PBE predicts that monoclinic CoGe (space group C2/m) (+2.4% biaxial strain in the (001) plane, other dimensions held) has a density of states within about 0.2 eV of the Fermi level of 0.582 states/eV per atom.